DFT results

According to DFT-r2SCAN, TaW4Si10 in I4/mmm, No. 139 has a mean Bader basin volume (Ta) of 13.5 Å³, a mean Bader basin volume (W) of 15.3 Å³ and a mean Bader basin volume (Si) of 13.0 Å³.
At the DFT-r2SCAN level, La4IrPt in C2/c shows a mean Bader basin volume (La) of 29.3 Å³, a mean Bader basin volume (Ir) of 37.0 Å³ and a mean Bader basin volume (Pt) of 37.7 Å³.
At the r2SCAN+rVV10 level, Tb2TeS2 in Immm, No. 71 shows a mean Bader basin volume (Tb) of 16.9 Å³, a mean Bader basin volume (Te) of 52.2 Å³ and a mean Bader basin volume (S) of 32.1 Å³.
At the DFT-r2SCAN level, RbCr2PaO8 in C2/m shows a mean Bader basin volume (Rb) of 27.2 Å³, a mean Bader basin volume (Cr) of 8.1 Å³, a mean Bader basin volume (Pa) of 16.2 Å³ and a mean Bader basin volume (O) of 18.7 Å³.
At the DFT-r2SCAN level, Au2PdIn in F-43m, No. 216 shows a mean Bader basin volume (Au) of 18.9 Å³, a mean Bader basin volume (Pd) of 17.0 Å³ and a mean Bader basin volume (In) of 15.2 Å³.
According to DFT-r2SCAN, Zr4Nb2C3Bi3 in C2/c has a mean Bader basin volume (Zr) of 14.0 Å³, a mean Bader basin volume (Nb) of 14.9 Å³, a mean Bader basin volume (C) of 14.4 Å³ and a mean Bader basin volume (Bi) of 29.5 Å³.
At the DFT-r2SCAN level, SrPdCuSn2 in I-4m2, No. 119 shows a mean Bader basin volume (Sr) of 20.1 Å³, a mean Bader basin volume (Pd) of 23.7 Å³, a mean Bader basin volume (Cu) of 18.2 Å³ and a mean Bader basin volume (Sn) of 27.1 Å³.
According to r2SCAN+rVV10, C2H12FeN10O6 in P-1, No. 2 has a mean Bader basin volume (Fe) of 8.5 Å³, a mean Bader basin volume (C) of 5.5 Å³, a mean Bader basin volume (O) of 17.5 Å³, a mean Bader basin volume (N) of 12.9 Å³ and a mean Bader basin volume (H) of 1.7 Å³.
At the DFT-r2SCAN level, ScCu2AgGa2 in P-3m1 shows a mean Bader basin volume (Sc) of 11.1 Å³, a mean Bader basin volume (Cu) of 15.3 Å³, a mean Bader basin volume (Ag) of 17.9 Å³ and a mean Bader basin volume (Ga) of 16.8 Å³.
According to DFT-r2SCAN, Ba2NiRhIn4 in Amm2, No. 38 has a mean Bader basin volume (Ba) of 28.1 Å³, a mean Bader basin volume (Ni) of 19.1 Å³, a mean Bader basin volume (Rh) of 24.3 Å³ and a mean Bader basin volume (In) of 27.2 Å³.
At the r2SCAN+U level, Mg2MnO2(BO3) in Pbam, No. 55 shows a mean Bader basin volume (Mg) of 4.5 Å³, a mean Bader basin volume (Mn) of 7.9 Å³, a mean Bader basin volume (B) of 1.5 Å³ and a mean Bader basin volume (O) of 13.4 Å³.
At the r2SCAN+rVV10 level, Rb2CoPd2S4 in Fmmm, No. 69 shows a mean Bader basin volume (Rb) of 27.1 Å³, a mean Bader basin volume (Co) of 13.2 Å³, a mean Bader basin volume (Pd) of 19.3 Å³ and a mean Bader basin volume (S) of 26.4 Å³.
According to DFT-r2SCAN, TaMo2B4 in Immm has a mean Bader basin volume (Ta) of 10.9 Å³, a mean Bader basin volume (Mo) of 12.8 Å³ and a mean Bader basin volume (B) of 8.0 Å³.
At the DFT-r2SCAN level, YGeF7 in P2_1, No. 4 shows a mean Bader basin volume (Y) of 11.8 Å³, a mean Bader basin volume (Ge) of 5.4 Å³ and a mean Bader basin volume (F) of 14.2 Å³.
According to r2SCAN+rVV10, CaPb3I2Br6 in C2/m, No. 12 has a mean Bader basin volume (Ca) of 14.0 Å³, a mean Bader basin volume (Pb) of 25.9 Å³, a mean Bader basin volume (I) of 50.5 Å³ and a mean Bader basin volume (Br) of 41.7 Å³.
At the DFT-r2SCAN level, VCoNi2 in P4/mmm, No. 123 shows a mean Bader basin volume (V) of 9.1 Å³, a mean Bader basin volume (Co) of 11.5 Å³ and a mean Bader basin volume (Ni) of 11.5 Å³.
At the DFT-r2SCAN level, HfV3B4 in Pmm2, No. 25 shows a mean Bader basin volume (Hf) of 12.3 Å³, a mean Bader basin volume (V) of 9.6 Å³ and a mean Bader basin volume (B) of 9.7 Å³.
At the r2SCAN+rVV10 level, Cs10AlO5 in Pnnm, No. 58 shows a mean Bader basin volume (Cs) of 64.3 Å³, a mean Bader basin volume (Al) of 3.6 Å³ and a mean Bader basin volume (O) of 18.6 Å³.
According to DFT-r2SCAN, Sc3Pd2AuIn3 in P-62m, No. 189 has a mean Bader basin volume (Sc) of 11.8 Å³, a mean Bader basin volume (Pd) of 25.3 Å³, a mean Bader basin volume (Au) of 24.6 Å³ and a mean Bader basin volume (In) of 22.1 Å³.
At the DFT-r2SCAN level, Sc2Rh5Ge in Pbam, No. 55 shows a mean Bader basin volume (Sc) of 9.2 Å³, a mean Bader basin volume (Rh) of 17.2 Å³ and a mean Bader basin volume (Ge) of 13.6 Å³.
At the r2SCAN+U+rVV10 level, K2VBr2Cl4 in I4/m, No. 87 shows a mean Bader basin volume (K) of 20.9 Å³, a mean Bader basin volume (V) of 8.6 Å³, a mean Bader basin volume (Br) of 35.2 Å³ and a mean Bader basin volume (Cl) of 29.4 Å³.
According to r2SCAN+U+rVV10, Fe3Cl8 in C2/m, No. 12 has a mean Bader basin volume (Fe) of 11.0 Å³ and a mean Bader basin volume (Cl) of 30.4 Å³.
At the DFT-r2SCAN level, LaY2Al in Amm2, No. 38 shows a mean Bader basin volume (La) of 29.9 Å³, a mean Bader basin volume (Y) of 23.3 Å³ and a mean Bader basin volume (Al) of 37.5 Å³.
According to DFT-r2SCAN, Al2O3 (aluminium oxide) in P-31c, No. 163 has a mean Bader basin volume (Al) of 3.2 Å³ and a mean Bader basin volume (O) of 12.8 Å³.